First-principles data

[GGA-PBEsol] Be₂Sn₂P₃Sb (C2): shear modulus (Hill average) = 44.77 GPa, Young's modulus (Hill average) = 110.7 GPa, Poisson's ratio (Hill average) = 0.237, longitudinal speed of sound in a polycrystal = 5.323 km/s, transverse speed of sound in a polycrystal = 3.126 km/s